Simulation summary

Formula; Symmetry; Functional; Formation energy per atom [eV atom⁻¹]
Zr3ON3I; Cmcm; r2SCAN; -2.06
CsAu; Pm-3m; r²SCAN+rVV10; -0.32
K4ZnFe2GeS8; P2; r2SCAN; -1.03
TiCuGe; Pnma; r²SCAN+rVV10; -0.48
Ti3Rh5; Pbam; PBE; -0.78
Li2SnSe3; Cc; PBE; -0.84
AlVO4; P6422; PBE; -2.64
BaMnPF; P4/nmm; r2SCAN; -2.24